Sn$_{3}$Ge$_{3}$N$_{8}$ in R$\bar{3}$m, No. 166 was studied in DFT (PBE), where its G$_{VRH}$ equals 121.6 GPa, its polycrystalline Young's modulus (Hill) equals 297.1 GPa, its stiffness matrix element C11 equals 354.0 GPa, its stiffness matrix element C12 equals 92.59 GPa and its stiffness matrix element C13 equals 77.08 GPa.
Within PET-OMat-S (machine-learned potential), HfMnZn in Ama2, No. 40 is found to have a G$_{VRH}$ of 54.45 GPa and a polycrystalline Young's modulus (Hill) of 143.8 GPa.
Within PET-MAD-S 1.6+D3(BJ) (machine-learned potential), YSc$_{2}$InN$_{4}$ in R3m, No. 160 is found to have a G$_{VRH}$ of 124.1 GPa, a polycrystalline Young's modulus (Hill) of 303.3 GPa, a stiffness matrix element C11 of 363.2 GPa, a stiffness matrix element C12 of 95.98 GPa, a stiffness matrix element C13 of 85.44 GPa and a stiffness matrix element C33 of 375.3 GPa.
SrSi2 in R-3m was studied in MACE-MPA-0 (machine-learned potential), where its G$_{VRH}$ equals 34.40 GPa, its polycrystalline Young's modulus (Hill) equals 85.85 GPa, its stiffness matrix element C11 equals 113.5 GPa, its stiffness matrix element C12 equals 44.16 GPa, its stiffness matrix element C13 equals 20.52 GPa and its stiffness matrix element C33 equals 114.8 GPa.